ordered AlP$_{0.5}$As$_{0.5}$ (#160) by mBEEF (remark: doubtful) -> mean electron mass 0.33 m_e
Au7Cu (Fmmm) by HSE06 -> calculated band gap 0.00 eV
Sc$_2$FeTl$_4$Sn$_2$ (#139) by r2SCAN -> net moment 0.24 μB/atom
TlNiScF6 (P312) by r2SCAN -> density 4.624 g/cm³, mean distance to the nearest neighbour 2.100 Å, lattice constant a 5.405 Å, lattice constant c 5.990 Å, mean distance from the Sc site to its 6 nearest neighbours 2.033 Å
VPt$_2$SSe$_5$ (#156) by rVV10 -> density of states within about 0.2 eV of the Fermi level 0.408 states/eV per atom, spin polarisation near the Fermi level 66.89 %, shear modulus (Hill average) 24.18 GPa, Young's modulus (Hill average) 62.94 GPa, elastic constant C11 126.7 GPa, elastic constant C12 59.71 GPa
PdGeS$_2$Se (#12), -0.75% biaxial strain in the (010) plane by r2SCAN+rVV10 -> longest distance from Se to its first shell of neighbours 2.440 Å, strain normal to the (010) plane 0.194 %
WCo$_2$ (#227) by SCAN -> calculated band gap 0.00 eV
Mn6Cu2In (Immm) by HSE06 (remark: not the ground state; doubtful) -> calculated band gap 0.00 eV